PBE run on orthorhombic tantalum(V) oxide(010) surface (Cmmm, #65), 13.0 Å thick finished: electron affinity χ = 4.58 eV; vs expt.: Ta2O5 (phase not stated): electron affinity = 3.3 eV
PBEsol run on indium(III) nitride, (110) film, roughly 11 angstroms thick finished: electron affinity χ = 4.86 eV
HSE06@PBE run on HfO2 (P42/nmc), (100) surface, 10.8 Å film finished: electron affinity χ = 1.57 eV; vs expt.: HfO2 (phase not stated): electron affinity = 2.5 eV
PBE run on hexagonal NaGeN(11-20) surface (P63mc, #186), 7.8 Å thick finished: electron affinity χ = 2.24 eV
HSE06 run on rhombohedral B2NP(11-20) surface (R3m, #160), 8.7 Å thick finished: electron affinity χ = 4.13 eV
PBEsol run on matlockite (PbFCl) (P4/nmm), (100) surface, 4.1 Å film finished: electron affinity χ = 3.29 eV
PBEsol run on GaAlS3 (C2/m), (100) surface, 22.7 Å film finished: electron affinity χ = 5.36 eV
revTPSS run on wurtzite aluminium nitride(10-10) surface, 10.8 Å thick finished: electron affinity χ = 2.81 eV; vs expt.: AlN (wurtzite, P63mc): electron affinity = 1.9 eV (298 K)
HSE06@PBE run on monoclinic BiCdO2Cl (P21/m, #11), sheet, number of layers: 1 finished: electron affinity χ = 3.54 eV
PBE run on MgZnSSe (P3m1), (11-20) surface, 6.0 Å film finished: electron affinity χ = 3.42 eV
LDA run on trigonal Al2InSb3(11-20) surface (P3m1, #156), 9.0 Å thick finished: electron affinity χ = 4.00 eV
HSE06@PBE run on 4H-tin(IV) sulfide, sheet, 3 layers thick finished: electron affinity χ = 5.11 eV; vs expt.: SnS2 (P-3m1): electron affinity = 4.16 eV (single crystal, 300 K, slight surface contamination, possible band bending, XPS and IPES)
PBEsol run on rock-salt strontia(001) surface (Fm-3m, #225), 10.3 Å thick finished: electron affinity χ = 1.10 eV; vs expt.: SrO (Fm-3m): electron affinity = 1 eV
PW91 run on Pt2SSe2Te (P3m1), sheet, 1 layer (remark: doubtful) finished: electron affinity χ = 4.92 eV
RPBE run on AlBN2, sheet finished: electron affinity χ = 1.83 eV
PBE0@PBE run on LiSi2N3 (Cmc21), (110) surface, 9.2 Å film finished: electron affinity χ = 1.03 eV